Computed values

an isolated slab of 10 cation layers cleaved from bulk rutile TiO2 (P42/mnm) along the (001) plane (p(2×2), both faces with 4 O replaced by 2 F apiece, per 84 Å² cell) was studied in r2SCAN+rVV10 (remark: not checked against measurements), where its surface stress f_xx (x along the 9.17 Å cell edge, tensile > 0) equals -1.46 N/m, its surface stress component perpendicular to the 9.17 Å axis (positive in tension) equals -0.99 N/m and its shear surface stress along the 9.17 Å cell edge (absolute value) equals 0.07 N/m.